First-principles data

## GeSi3C3Sn [Pmm2]
DFT-PBE results
formation energy: 0.17 eV per atom